Simulation summary

CuInTe2 (I-42d) by r2SCAN+rVV10 => bulk modulus 52 GPa [expt.: bulk modulus 45.4 GPa (chalcopyrite)]
WMnSr2O6 (P21/c) by r2SCAN+U => bulk modulus 139 GPa
Ta4MnSi3 (I4/mcm) by DFT (r2SCAN) => bulk modulus 203 GPa
Al9ZnSc2 (P4/mmm) by DFT (r2SCAN) => bulk modulus 91 GPa
skutterudite rhodium triarsenide by DFT (r2SCAN) => bulk modulus 128 GPa [expt.: bulk modulus 130 GPa (skutterudite)]
CCPS (CuCrP2S6) (P21/c) by r2SCAN+rVV10 => bulk modulus 38 GPa
AuPd2Ge4 (R-3m) by DFT (r2SCAN) => bulk modulus 111 GPa
RuMn2Ti3 (P4/mmm) by DFT (r2SCAN) => bulk modulus 101 GPa
GaMnSr2S5 (P1) by DFT (r2SCAN) => bulk modulus 47 GPa
Co12P7 (P-6) by DFT (r2SCAN) => bulk modulus 215 GPa
Y3Au4 (R-3) by DFT (r2SCAN) => bulk modulus 96 GPa
MnInZrSe3 (Cmcm) by DFT (r2SCAN) => bulk modulus 33 GPa